Simulation summary

We ran DFT (r2SCAN) on RhSn3 (Cmce, #64) and found that its resistivity times mean free path along worst axis is 46.7 ×10⁻¹⁶ Ω m². We ran r²SCAN+rVV10 shifted to the HSE06 gap on RbScIn2Cl6 (R-3, #148) and found that its onset of direct absorption at 1 per μm is 4.19 eV, its calculated onset above band gap is 0.10 eV, its onset of direct absorption at 10 per μm is 4.27 eV, its direct absorption at 589 nm is 0.00 per μm and its efficiency of an ideal solar cell 0.5 μm thick by direct absorption is 0.0 %. We ran DFT (r2SCAN) on Ra(BF4)Cl (Pmn21, #31) and found that its calculated least direct gap with spin-orbit coupling is 6.31 eV. When BaSrW2O8 (I-4m2) is calculated with DFT (r2SCAN), the elastic constant (C11) is 115 GPa, the elastic constant (C12) is 21.1 GPa, the elastic constant (C13) is 36.3 GPa, the elastic constant (C33) is 140 GPa, the elastic constant (C44) is 17.8 GPa and the elastic constant (C66) is 2.6 GPa.